rev-vdW-DF2 run on clean cobalt (0001) surface, ordered monolayer of the sulfonic acid C18H38O3S (R-SO3H → RSO3* + ½ H2, R = octadecyl), 1-molecule cell, 3.81 molecules/nm² (remark: not checked against measurements; uncertain by about 0.2 μB) finished: change in spin moment of the ferromagnetic slab upon adsorption = 0.1 μB per molecule